Relaxed structures from a DFT study of interstitial B at the C core of the basal 90° Shockley partial in SiC (P63mc)

They can include metastable forms and reference structures, such as a clean host or a free molecule. Learned potentials proposed many of the starting structures, and made any amorphous part.

The defect in the dipole's cell (BC448Si448, net moment 1 μB), relaxed in r2SCAN:
897
Lattice="19.5304 -20.1947 -1.4829 17.7455 20.1947 1.5496 0 0 12.3107" pbc="T T T"
C 19.088 -17.971 -0.016
Si 20.886 -17.347 -0.008
C 20.977 -15.453 0.008
C 15.685 -15.423 -0.007
Si 17.459 -14.801 0.002
Si 22.77 -14.829 0.016
C 17.498 -12.907 0.019
C 22.812 -12.923 0.033
Si 15.736 -12.274 0.017
Si 21.04 -12.288 0.029
Si 26.388 -12.322 0.05
C 10.429 -10.406 0.022
C 15.737 -10.395 0.031
C 21.053 -10.393 0.043
Si 13.965 -9.775 0.03
Si 19.274 -9.761 0.04
C 8.649 -7.936 0.009
C 13.946 -7.897 0.043
Si 10.419 -7.334 0.03
C 10.412 -5.475 0.04
C 31.806 -5.321 0.031
Si 6.914 -4.856 -0.009
Si 28.178 -4.579 0.037
C 6.958 -2.997 -0.03
C 33.723 -2.814 0.003
C 28.168 -2.604 0.002
Si 10.367 -2.38 0.04
Si 5.272 -2.257 -0.046
Si 31.957 -2.151 -0.016
C 26.399 -10.403 0.054
Si 24.62 -9.752 0.052
C 19.255 -7.865 0.055
C 24.617 -7.835 0.064
C 29.97 -7.831 0.052
Si 15.703 -7.26 0.052
Si 21.027 -7.233 0.062
Si 26.4 -7.182 0.066
C 15.658 -5.378 0.071
C 20.976 -5.341 0.08
C 26.385 -5.26 0.079
Si 12.155 -4.816 0.052
Si 17.407 -4.731 0.077
Si 22.745 -4.695 0.09
C 12.118 -2.94 0.066
C 17.306 -2.839 0.098
C 22.633 -2.801 0.119
Si 15.518 -2.224 0.102
Si 20.809 -2.188 0.109
Si 26.23 -2.076 0.13
C 15.332 -0.337 0.136
C 20.596 -0.304 0.127
Si 18.795 0.323 0.113
Si 13.528 0.277 0.167
Si 24.056 0.371 0.189
C 25.848 -0.22 0.298
C 29.614 -0.195 1.305
C 7.819 -0.551 1.391
Si 31.401 0.387 1.43
Si 18.233 -17.332 1.524
C 18.322 -15.441 1.539
Si 14.83 -14.773 1.534
Si 20.105 -14.812 1.548
Si 7.77 -7.334 1.545
C 7.781 -5.474 1.535
C 4.395 -2.883 1.498
C 30.991 -2.761 1.535
Si 7.823 -2.379 1.498
Si 2.672 -2.217 1.49
Si 34.653 -2.187 1.538
Si 29.204 -2.052 1.502
C 2.839 -0.321 1.471
C 34.858 -0.293 1.502
Si 4.633 0.294 1.467
Si 36.657 0.332 1.522
C 4.902 2.183 1.48
C 31.58 2.276 1.503
Si 6.749 2.774 1.485
Si 33.353 2.883 1.521
Si 28.166 3.025 1.526
C 6.808 4.677 1.513
C 28.179 4.874 1.542
Si 29.948 5.456 1.541
C 8.636 7.207 1.549
C 12.205 9.771 1.548
Si 10.428 10.431 1.543
C 15.795 12.307 1.534
C 21.094 12.283 1.543
Si 17.578 12.93 1.535
Si 22.864 12.888 1.546
Si 12.237 12.97 1.53
C 17.632 14.822 1.518
C 22.891 14.761 1.531
Si 19.42 15.45 1.518
Si 14.09 15.482 1.511
C 19.53 17.346 1.496
Si 17.787 17.993 1.49
C 23.647 -15.469 1.557
C 14.855 -12.89 1.552
C 20.149 -12.913 1.565
C 25.485 -12.947 1.586
Si 13.091 -12.265 1.551
Si 18.382 -12.283 1.561
Si 23.71 -12.297 1.577
C 13.087 -10.398 1.564
C 18.389 -10.394 1.575
C 23.725 -10.392 1.588
Si 11.312 -9.793 1.562
Si 16.615 -9.764 1.574
Si 21.943 -9.757 1.585
Si 27.291 -9.754 1.596
C 11.301 -7.928 1.568
C 16.593 -7.875 1.588
C 21.931 -7.853 1.599
C 27.295 -7.824 1.602
Si 13.057 -7.29 1.581
Si 18.358 -7.244 1.596
Si 23.71 -7.213 1.605
Si 29.077 -7.176 1.59
C 13.022 -5.417 1.599
C 18.305 -5.357 1.614
C 23.671 -5.313 1.623
C 29.09 -5.24 1.578
Si 9.54 -4.861 1.572
Si 14.759 -4.751 1.607
Si 20.064 -4.716 1.622
Si 30.919 -4.663 1.567
Si 25.449 -4.648 1.629
C 9.554 -2.99 1.59
C 14.659 -2.858 1.627
C 19.951 -2.822 1.645
Si 12.867 -2.26 1.63
Si 18.147 -2.202 1.64
Si 10.585 0.171 1.649
C 10.481 2.071 1.595
C 15.957 2.201 1.628
C 21.26 2.231 1.635
C 26.431 2.394 1.636
Si 12.299 2.752 1.61
Si 17.717 2.839 1.624
Si 22.995 2.88 1.639
C 12.234 4.658 1.584
C 17.624 4.727 1.601
C 22.927 4.765 1.607
Si 8.623 5.27 1.551
Si 14.022 5.324 1.588
Si 19.387 5.367 1.601
Si 24.668 5.437 1.595
C 13.992 7.233 1.57
C 19.343 7.259 1.581
C 24.646 7.308 1.578
C 29.954 7.326 1.559
Si 12.203 7.857 1.563
Si 17.562 7.879 1.575
Si 22.872 7.9 1.58
Si 28.181 7.93 1.562
C 17.55 9.77 1.558
C 22.857 9.773 1.566
Si 15.775 10.406 1.552
Si 21.087 10.398 1.56
Si 26.399 10.392 1.567
C 25.358 -2.748 1.666
Si 23.498 -2.157 1.663
C 12.542 -0.387 1.672
C 17.954 -0.316 1.656
C 23.232 -0.278 1.714
Si 16.148 0.309 1.664
Si 21.436 0.34 1.671
Si 26.627 0.548 1.88
Si 28.829 0.552 2.807
Si 7.283 0.229 2.929
C 6.979 -2.995 3.042
Si 5.29 -2.26 3.03
C 5.467 -0.359 2.997
C 32.223 -0.263 2.984
Si 2.014 0.321 3.012
Si 34.018 0.349 3.034
C 7.632 2.11 3.024
C 2.216 2.213 3.017
C 29.006 2.398 3.044
Si 4.031 2.83 3.022
Si 30.764 2.947 3.049
C 16.876 17.36 3.033
C 19.086 -17.969 3.064
Si 20.883 -17.343 3.073
C 15.685 -15.422 3.07
C 20.975 -15.449 3.087
Si 17.458 -14.8 3.08
Si 22.769 -14.825 3.097
C 17.497 -12.906 3.097
C 22.812 -12.921 3.112
Si 15.735 -12.273 3.094
Si 21.039 -12.287 3.107
Si 26.388 -12.32 3.13
C 10.429 -10.405 3.098
C 15.736 -10.394 3.108
C 21.053 -10.392 3.12
C 26.399 -10.402 3.133
Si 13.963 -9.773 3.106
Si 19.274 -9.761 3.118
Si 24.62 -9.752 3.13
C 8.648 -7.94 3.087
C 13.943 -7.895 3.118
C 19.255 -7.865 3.132
C 24.617 -7.835 3.142
C 29.97 -7.831 3.13
Si 10.416 -7.333 3.103
Si 15.7 -7.257 3.127
Si 21.027 -7.233 3.14
Si 26.4 -7.182 3.144
C 10.403 -5.475 3.114
C 15.651 -5.373 3.144
C 31.805 -5.321 3.109
Si 6.92 -4.854 3.068
Si 12.137 -4.804 3.138
Si 28.178 -4.579 3.114
C 33.722 -2.814 3.081
C 28.168 -2.604 3.08
Si 31.956 -2.151 3.061
C 34.195 2.24 3.059
Si 9.519 2.664 3.121
C 9.52 4.606 3.105
C 14.938 4.705 3.132
C 20.284 4.74 3.144
C 25.549 4.838 3.135
C 30.81 4.821 3.076
Si 5.922 5.333 3.054
Si 11.316 5.282 3.117
Si 16.714 5.351 3.133
Si 22.037 5.386 3.142
Si 27.303 5.473 3.091
C 11.309 7.209 3.102
C 16.673 7.25 3.115
C 22 7.272 3.121
C 27.297 7.334 3.099
Si 9.529 7.855 3.09
Si 14.885 7.868 3.108
Si 20.223 7.885 3.117
Si 25.522 7.921 3.112
C 9.536 9.78 3.082
C 14.881 9.768 3.091
C 20.207 9.768 3.101
C 25.513 9.783 3.107
Si 13.103 10.411 3.085
Si 18.436 10.403 3.094
Si 23.74 10.394 3.102
C 13.122 12.324 3.071
C 18.451 12.297 3.077
C 23.741 12.269 3.088
Si 14.914 12.941 3.07
Si 20.226 12.917 3.079
C 14.965 14.838 3.053
C 20.273 14.804 3.063
Si 22.05 15.418 3.067
Si 16.766 15.463 3.053
C 20.977 -5.341 3.157
C 26.385 -5.26 3.157
Si 17.4 -4.727 3.152
Si 22.745 -4.695 3.167
C 12.073 -2.919 3.167
C 17.287 -2.834 3.17
C 22.633 -2.801 3.196
Si 10.301 -2.377 3.195
Si 15.488 -2.218 3.169
Si 20.81 -2.187 3.185
Si 26.231 -2.076 3.208
C 15.252 -0.333 3.185
C 20.599 -0.303 3.204
Si 13.397 0.268 3.206
Si 18.798 0.324 3.188
C 13.241 2.162 3.158
C 18.621 2.216 3.165
C 23.873 2.262 3.185
Si 15.023 2.812 3.154
Si 20.37 2.854 3.168
Si 25.574 2.975 3.172
Si 24.058 0.371 3.267
C 9.836 -0.556 3.443
C 25.849 -0.22 3.376
C 8.248 -0.553 4.252
C 29.613 -0.195 4.382
Si 7.87 -2.387 4.549
C 2.866 -0.32 4.549
Si 4.676 0.297 4.538
Si 31.4 0.387 4.508
Si 18.231 -17.331 4.602
C 23.648 -15.468 4.635
C 18.321 -15.439 4.618
Si 14.83 -14.773 4.612
Si 20.103 -14.81 4.627
C 14.855 -12.89 4.63
C 20.148 -12.912 4.643
Si 13.091 -12.265 4.629
Si 18.381 -12.282 4.639
C 13.087 -10.398 4.641
Si 11.312 -9.794 4.638
Si 16.615 -9.763 4.65
C 11.3 -7.928 4.643
Si 7.766 -7.344 4.624
C 7.777 -5.49 4.613
Si 30.918 -4.663 4.645
C 4.407 -2.882 4.572
C 30.991 -2.761 4.613
Si 2.682 -2.217 4.567
Si 34.65 -2.187 4.617
Si 29.204 -2.052 4.58
C 34.853 -0.292 4.582
Si 36.65 0.333 4.605
C 4.908 2.188 4.559
C 31.58 2.276 4.581
Si 6.754 2.777 4.566
Si 33.352 2.884 4.599
Si 28.166 3.025 4.604
C 6.81 4.679 4.595
C 28.179 4.874 4.619
Si 8.624 5.276 4.635
Si 29.948 5.456 4.619
C 8.636 7.21 4.629
C 13.993 7.235 4.649
C 29.954 7.326 4.637
Si 12.204 7.857 4.639
Si 28.181 7.93 4.639
C 12.205 9.772 4.625
C 17.55 9.77 4.635
C 22.858 9.772 4.643
Si 10.428 10.432 4.62
Si 15.774 10.405 4.628
Si 21.088 10.398 4.637
Si 26.399 10.391 4.644
C 15.794 12.306 4.612
C 21.095 12.283 4.62
Si 17.577 12.929 4.612
Si 22.866 12.888 4.624
Si 12.237 12.97 4.608
C 17.63 14.821 4.597
C 22.896 14.76 4.609
Si 19.418 15.448 4.599
Si 14.089 15.482 4.588
C 19.525 17.344 4.582
Si 17.783 17.993 4.573
C 17.962 19.889 4.553
C 25.486 -12.948 4.665
Si 23.711 -12.297 4.656
C 18.389 -10.394 4.653
C 23.726 -10.392 4.666
Si 21.943 -9.757 4.663
Si 27.291 -9.752 4.674
C 16.592 -7.874 4.663
C 21.932 -7.853 4.676
C 27.295 -7.824 4.68
Si 13.055 -7.29 4.657
Si 18.357 -7.243 4.671
Si 23.71 -7.213 4.683
Si 29.077 -7.175 4.668
C 13.021 -5.416 4.674
C 18.304 -5.356 4.687
C 23.671 -5.313 4.701
C 29.09 -5.24 4.656
Si 9.539 -4.901 4.667
Si 14.757 -4.749 4.684
Si 20.063 -4.715 4.698
Si 25.449 -4.648 4.706
C 9.553 -3.07 4.716
C 14.657 -2.857 4.706
C 19.948 -2.822 4.718
C 25.359 -2.747 4.743
Si 12.868 -2.258 4.717
Si 18.142 -2.201 4.708
Si 23.499 -2.157 4.739
C 17.941 -0.315 4.716
Si 16.125 0.308 4.711
Si 21.439 0.34 4.745
C 10.504 2.084 4.695
C 15.951 2.201 4.694
C 21.261 2.231 4.712
C 26.431 2.393 4.714
Si 12.306 2.763 4.69
Si 17.713 2.838 4.696
Si 22.996 2.88 4.716
C 12.239 4.666 4.663
C 17.622 4.727 4.676
C 22.928 4.765 4.684
Si 14.024 5.327 4.665
Si 19.386 5.367 4.677
Si 24.668 5.437 4.672
C 19.343 7.259 4.658
C 24.647 7.308 4.655
Si 17.561 7.879 4.652
Si 22.872 7.9 4.657
C 12.569 -0.378 4.781
C 23.235 -0.278 4.791
Si 10.682 0.19 4.893
Si 26.626 0.548 4.958
Si 7.483 0.206 5.908
Si 28.828 0.552 5.886
C 5.594 -0.36 6.018
C 19.086 -17.969 6.14
Si 20.884 -17.343 6.148
C 15.684 -15.422 6.148
Si 6.93 -4.846 6.139
C 7.004 -2.973 6.106
Si 5.317 -2.254 6.093
Si 31.955 -2.151 6.14
C 32.221 -0.263 6.062
Si 2.025 0.323 6.082
Si 34.015 0.35 6.113
C 7.681 2.103 6.084
C 2.219 2.215 6.093
C 34.193 2.24 6.137
C 29.006 2.398 6.122
Si 4.037 2.832 6.097
Si 30.763 2.947 6.127
Si 5.925 5.33 6.135
C 13.122 12.324 6.149
Si 14.913 12.941 6.147
C 14.965 14.838 6.131
C 20.276 14.804 6.141
Si 22.055 15.419 6.143
Si 16.764 15.462 6.132
C 16.873 17.36 6.113
C 20.975 -15.449 6.164
Si 17.457 -14.8 6.158
Si 22.769 -14.826 6.174
C 17.497 -12.906 6.175
C 22.811 -12.922 6.19
Si 15.735 -12.273 6.172
Si 21.039 -12.287 6.185
Si 26.389 -12.32 6.208
C 10.43 -10.406 6.176
C 15.736 -10.394 6.185
C 21.053 -10.392 6.198
C 26.399 -10.401 6.211
Si 13.964 -9.775 6.182
Si 19.274 -9.761 6.195
Si 24.62 -9.752 6.208
C 8.649 -7.944 6.166
C 13.944 -7.897 6.193
C 19.255 -7.865 6.208
C 24.617 -7.834 6.22
C 29.97 -7.83 6.208
Si 10.421 -7.346 6.186
Si 15.701 -7.258 6.203
Si 21.027 -7.233 6.216
Si 26.4 -7.182 6.222
C 10.414 -5.496 6.204
C 15.654 -5.375 6.218
C 20.977 -5.341 6.233
C 26.385 -5.26 6.235
C 31.805 -5.321 6.187
Si 12.145 -4.814 6.219
Si 17.404 -4.729 6.228
Si 22.745 -4.695 6.244
Si 28.178 -4.579 6.192
C 17.297 -2.836 6.244
C 33.72 -2.814 6.16
C 28.168 -2.604 6.158
Si 15.504 -2.219 6.241
C 13.265 2.171 6.231
C 18.621 2.216 6.237
Si 9.553 2.685 6.205
Si 15.036 2.819 6.228
Si 20.37 2.854 6.243
C 9.531 4.62 6.188
C 14.946 4.711 6.209
C 20.284 4.74 6.22
C 25.549 4.837 6.212
C 30.81 4.821 6.153
Si 11.325 5.292 6.196
Si 16.719 5.355 6.21
Si 22.038 5.386 6.219
Si 27.303 5.473 6.169
C 11.312 7.215 6.181
C 16.676 7.252 6.193
C 22 7.272 6.198
C 27.297 7.334 6.177
Si 9.531 7.858 6.169
Si 14.888 7.871 6.185
Si 20.223 7.886 6.194
Si 25.522 7.92 6.19
C 9.536 9.782 6.16
C 14.881 9.77 6.169
C 20.208 9.769 6.178
C 25.513 9.781 6.185
Si 13.103 10.412 6.162
Si 18.437 10.403 6.171
Si 23.738 10.391 6.18
C 18.452 12.298 6.154
C 23.738 12.263 6.166
Si 20.228 12.917 6.156
C 12.093 -2.93 6.254
C 22.633 -2.801 6.272
Si 10.326 -2.398 6.284
Si 20.81 -2.188 6.259
Si 26.23 -2.076 6.285
C 15.295 -0.333 6.253
C 20.599 -0.304 6.274
Si 13.472 0.277 6.274
Si 18.799 0.324 6.252
Si 24.057 0.371 6.345
C 23.873 2.262 6.263
Si 25.573 2.975 6.25
C 25.849 -0.22 6.454
C 9.923 -0.567 6.582
C 8.312 -0.556 7.345
C 29.612 -0.195 7.461
C 4.414 -2.877 7.634
Si 7.897 -2.384 7.628
Si 2.689 -2.215 7.633
C 2.896 -0.319 7.601
Si 4.725 0.292 7.57
Si 31.399 0.387 7.586
C 4.927 2.183 7.624
Si 6.779 2.753 7.635
Si 17.786 17.994 7.648
C 17.968 19.89 7.628
Si 18.232 -17.331 7.679
C 23.65 -15.474 7.708
C 18.321 -15.44 7.695
Si 14.83 -14.774 7.689
Si 20.104 -14.811 7.704
C 25.487 -12.951 7.74
C 14.856 -12.891 7.708
C 20.148 -12.913 7.72
Si 13.091 -12.267 7.706
Si 18.381 -12.282 7.717
Si 23.711 -12.298 7.732
C 13.089 -10.4 7.719
C 18.389 -10.394 7.73
C 23.726 -10.393 7.743
Si 11.314 -9.798 7.718
Si 16.615 -9.765 7.727
Si 21.943 -9.757 7.741
C 11.305 -7.936 7.725
C 16.593 -7.876 7.74
Si 7.768 -7.342 7.7
Si 13.06 -7.297 7.734
Si 18.358 -7.245 7.748
Si 29.077 -7.175 7.746
C 7.782 -5.484 7.688
C 13.032 -5.426 7.75
C 29.089 -5.24 7.733
Si 9.549 -4.906 7.748
Si 30.918 -4.663 7.723
C 30.99 -2.761 7.691
Si 34.651 -2.187 7.693
Si 29.203 -2.052 7.658
C 34.855 -0.292 7.658
Si 36.653 0.334 7.678
C 31.579 2.277 7.659
Si 33.351 2.884 7.677
Si 28.166 3.025 7.682
C 6.821 4.665 7.67
C 12.252 4.675 7.74
C 28.179 4.874 7.697
Si 8.629 5.278 7.714
Si 14.034 5.335 7.743
Si 24.668 5.437 7.75
Si 29.948 5.456 7.697
C 8.636 7.212 7.708
C 13.997 7.241 7.727
C 19.345 7.26 7.736
C 24.646 7.307 7.733
C 29.954 7.326 7.714
Si 12.207 7.862 7.717
Si 17.563 7.881 7.729
Si 22.872 7.899 7.735
Si 28.181 7.929 7.717
C 12.206 9.774 7.704
C 17.55 9.771 7.713
C 22.857 9.771 7.721
Si 10.428 10.433 7.698
Si 15.775 10.407 7.705
Si 21.089 10.399 7.715
Si 26.399 10.388 7.723
C 15.795 12.308 7.689
C 21.097 12.285 7.698
Si 17.578 12.93 7.69
Si 22.869 12.89 7.701
Si 12.237 12.971 7.685
C 17.632 14.821 7.674
C 22.903 14.765 7.686
Si 19.42 15.449 7.675
Si 14.089 15.482 7.666
C 19.527 17.345 7.655
Si 27.291 -9.752 7.752
C 21.931 -7.853 7.754
C 27.295 -7.823 7.757
Si 23.709 -7.213 7.761
C 18.307 -5.358 7.763
C 23.67 -5.313 7.778
Si 14.769 -4.755 7.761
Si 20.066 -4.716 7.774
Si 25.449 -4.648 7.784
C 9.573 -3.075 7.803
C 14.686 -2.864 7.781
C 19.955 -2.823 7.794
C 25.357 -2.747 7.821
Si 12.909 -2.261 7.79
Si 18.154 -2.203 7.783
Si 23.497 -2.157 7.817
C 12.681 -0.372 7.832
C 17.966 -0.317 7.787
Si 16.169 0.31 7.776
Si 21.433 0.339 7.822
C 10.547 2.085 7.769
C 15.964 2.203 7.768
C 21.258 2.231 7.789
C 26.431 2.393 7.792
Si 12.334 2.776 7.765
Si 17.721 2.841 7.772
Si 22.994 2.88 7.794
C 17.627 4.729 7.753
C 22.927 4.765 7.762
Si 19.389 5.368 7.755
C 23.23 -0.279 7.868
Si 10.834 0.191 7.966
Si 26.626 0.548 8.037
Si 7.453 0.19 9.025
Si 28.828 0.552 8.964
C 5.564 -0.359 9.081
C 32.222 -0.263 9.139
Si 2.037 0.32 9.142
C 19.089 -17.971 9.216
Si 20.887 -17.347 9.222
C 20.976 -15.452 9.24
C 15.685 -15.422 9.226
Si 17.458 -14.8 9.235
Si 22.77 -14.83 9.248
Si 15.736 -12.274 9.25
C 8.65 -7.941 9.244
Si 6.927 -4.845 9.211
C 6.992 -2.968 9.169
C 33.721 -2.814 9.237
C 28.167 -2.604 9.236
Si 5.303 -2.25 9.16
Si 31.956 -2.151 9.217
Si 34.017 0.35 9.19
C 7.699 2.086 9.174
C 2.224 2.212 9.164
C 34.194 2.24 9.215
C 29.006 2.398 9.2
Si 4.042 2.823 9.165
Si 30.763 2.947 9.205
C 30.81 4.821 9.231
Si 5.927 5.325 9.206
Si 27.302 5.473 9.246
Si 9.531 7.859 9.246
C 9.536 9.783 9.238
C 14.883 9.773 9.247
Si 13.104 10.413 9.241
Si 18.437 10.404 9.249
C 13.122 12.325 9.227
C 18.453 12.299 9.232
C 23.74 12.265 9.244
Si 14.914 12.942 9.225
Si 20.229 12.918 9.233
C 14.965 14.838 9.209
C 20.278 14.806 9.216
Si 22.058 15.423 9.215
Si 16.765 15.462 9.209
C 16.874 17.36 9.189
C 17.498 -12.907 9.252
C 22.812 -12.924 9.266
Si 21.04 -12.288 9.263
Si 26.388 -12.321 9.283
C 10.43 -10.406 9.255
C 15.738 -10.395 9.263
C 21.053 -10.393 9.276
C 26.399 -10.402 9.287
Si 13.965 -9.777 9.261
Si 19.274 -9.761 9.273
Si 24.62 -9.752 9.285
C 13.947 -7.899 9.273
C 19.254 -7.865 9.287
C 24.617 -7.835 9.297
C 29.97 -7.83 9.286
Si 10.424 -7.347 9.266
Si 15.705 -7.261 9.281
Si 21.027 -7.233 9.295
Si 26.399 -7.182 9.299
C 10.422 -5.497 9.283
C 15.662 -5.38 9.296
C 20.976 -5.341 9.312
C 26.384 -5.26 9.313
C 31.806 -5.32 9.265
Si 12.163 -4.825 9.294
Si 17.411 -4.732 9.306
Si 22.745 -4.695 9.322
Si 28.178 -4.579 9.27
C 12.137 -2.951 9.326
C 17.315 -2.841 9.322
Si 10.389 -2.393 9.338
Si 15.532 -2.225 9.316
Si 20.81 -2.189 9.339
C 15.366 -0.337 9.318
Si 13.586 0.285 9.319
Si 18.796 0.322 9.337
C 13.291 2.177 9.308
C 18.619 2.215 9.319
C 23.872 2.262 9.34
Si 9.585 2.677 9.273
Si 15.056 2.827 9.306
Si 20.369 2.853 9.323
Si 25.572 2.975 9.328
C 9.538 4.616 9.262
C 14.955 4.717 9.287
C 20.284 4.74 9.299
C 25.549 4.837 9.29
Si 11.33 5.297 9.271
Si 16.725 5.358 9.288
Si 22.037 5.385 9.297
C 11.313 7.218 9.257
C 16.679 7.255 9.271
C 22 7.271 9.277
C 27.297 7.334 9.255
Si 14.891 7.876 9.263
Si 20.224 7.886 9.273
Si 25.522 7.92 9.268
C 20.208 9.77 9.256
C 25.513 9.781 9.263
Si 23.739 10.392 9.258
C 22.633 -2.801 9.351
Si 26.229 -2.076 9.363
C 20.597 -0.305 9.357
Si 24.055 0.37 9.422
C 25.847 -0.22 9.532
C 10.285 -0.535 9.566
C 29.613 -0.195 10.538
C 4.41 -2.876 10.713
Si 7.796 -2.423 10.742
Si 2.683 -2.217 10.71
Si 29.204 -2.052 10.736
C 7.856 -0.55 10.668
C 2.876 -0.321 10.676
C 34.859 -0.293 10.733
Si 4.692 0.288 10.651
Si 31.401 0.387 10.664
C 4.919 2.177 10.699
C 31.579 2.276 10.737
Si 6.768 2.756 10.709
C 6.817 4.667 10.742
Si 19.421 15.45 10.75
Si 14.089 15.482 10.744
C 19.532 17.346 10.726
Si 17.789 17.994 10.721
C 17.976 19.89 10.696
Si 18.234 -17.333 10.756
C 23.649 -15.475 10.785
C 18.323 -15.441 10.772
Si 14.83 -14.774 10.767
Si 20.105 -14.813 10.781
C 25.486 -12.951 10.816
C 14.856 -12.891 10.785
C 20.149 -12.914 10.797
Si 13.091 -12.266 10.784
Si 18.382 -12.283 10.795
Si 23.711 -12.299 10.809
C 13.088 -10.399 10.797
C 18.39 -10.394 10.808
C 23.726 -10.393 10.821
Si 11.314 -9.797 10.797
Si 16.616 -9.765 10.806
Si 21.943 -9.757 10.818
Si 27.291 -9.753 10.829
C 11.305 -7.933 10.806
C 16.593 -7.876 10.82
C 21.931 -7.853 10.832
C 27.295 -7.824 10.835
Si 7.765 -7.339 10.776
Si 13.063 -7.298 10.814
Si 18.358 -7.245 10.828
Si 23.709 -7.213 10.838
Si 29.077 -7.175 10.823
C 7.773 -5.48 10.765
C 13.04 -5.429 10.83
C 18.307 -5.358 10.845
C 29.089 -5.24 10.811
Si 9.536 -4.895 10.808
Si 14.779 -4.761 10.839
Si 30.918 -4.663 10.8
C 9.529 -3.05 10.831
C 30.991 -2.761 10.768
Si 34.653 -2.187 10.77
B 9.317 -0.476 10.844
Si 36.658 0.332 10.752
C 10.603 2.107 10.833
Si 12.365 2.815 10.841
Si 33.352 2.884 10.754
Si 28.166 3.025 10.759
C 12.265 4.696 10.817
C 17.626 4.728 10.833
C 22.927 4.764 10.84
C 28.179 4.874 10.775
Si 8.627 5.275 10.785
Si 14.043 5.345 10.821
Si 19.389 5.367 10.834
Si 24.668 5.437 10.828
Si 29.948 5.456 10.775
C 8.636 7.21 10.783
C 14.001 7.246 10.804
C 19.344 7.26 10.814
C 24.646 7.307 10.811
C 29.954 7.326 10.793
Si 12.207 7.86 10.796
Si 17.563 7.881 10.808
Si 22.872 7.899 10.813
Si 28.181 7.929 10.795
C 12.206 9.774 10.782
C 17.551 9.772 10.791
C 22.857 9.772 10.799
Si 10.428 10.433 10.776
Si 15.775 10.406 10.784
Si 21.089 10.4 10.793
Si 26.399 10.39 10.801
C 15.795 12.308 10.767
C 21.097 12.286 10.776
Si 17.578 12.93 10.767
Si 22.868 12.892 10.778
Si 12.237 12.971 10.763
C 17.633 14.822 10.751
C 22.901 14.769 10.761
C 23.67 -5.313 10.856
Si 20.066 -4.716 10.855
Si 25.449 -4.648 10.862
C 14.714 -2.873 10.859
C 19.954 -2.823 10.876
C 25.357 -2.748 10.899
Si 12.954 -2.276 10.858
Si 18.152 -2.205 10.869
Si 23.497 -2.158 10.895
C 12.894 -0.381 10.893
C 17.958 -0.319 10.881
C 23.23 -0.279 10.947
Si 11.199 0.267 10.916
Si 16.157 0.307 10.882
Si 21.433 0.339 10.903
C 15.959 2.201 10.857
C 21.258 2.23 10.868
C 26.431 2.393 10.869
Si 17.719 2.839 10.855
Si 22.994 2.879 10.872
Si 26.626 0.548 11.113
Si 28.828 0.552 12.041
C 10.178 -0.517 12.236
C 5.42 -0.357 12.231
C 32.224 -0.263 12.217
Si 7.221 0.225 12.201
Si 2.029 0.318 12.227
C 2.221 2.209 12.242
Si 4.037 2.821 12.245
Si 34.02 0.349 12.266
C 7.643 2.097 12.253
C 34.195 2.24 12.292
C 29.006 2.398 12.277
Si 9.549 2.659 12.335
Si 30.763 2.947 12.282
C 9.526 4.604 12.329
C 30.81 4.821 12.309
Si 5.925 5.327 12.281
Si 11.321 5.288 12.349
Si 27.302 5.473 12.324
C 11.31 7.212 12.335
C 16.676 7.253 12.349
C 27.297 7.334 12.333
Si 9.529 7.857 12.323
Si 14.889 7.873 12.343
Si 25.522 7.921 12.346
C 9.536 9.781 12.315
C 14.882 9.771 12.326
C 20.207 9.769 12.334
C 25.513 9.782 12.341
Si 13.103 10.412 12.319
Si 18.437 10.404 12.328
Si 23.738 10.393 12.335
C 13.122 12.324 12.305
C 18.452 12.299 12.31
C 23.738 12.267 12.321
Si 14.914 12.942 12.303
Si 20.228 12.918 12.311
C 14.966 14.838 12.286
C 20.277 14.806 12.294
Si 22.056 15.423 12.293
Si 16.766 15.463 12.286
C 16.877 17.36 12.264
C 13.271 2.169 12.401
C 18.619 2.215 12.4
C 23.872 2.262 12.418
Si 15.044 2.82 12.394
Si 20.369 2.853 12.402
Si 25.573 2.975 12.406
C 14.948 4.711 12.367
C 20.284 4.74 12.378
C 25.549 4.837 12.368
Si 16.721 5.355 12.368
Si 22.037 5.386 12.375
C 22 7.272 12.355
Si 20.223 7.886 12.351
C 17.971 19.889 13.775
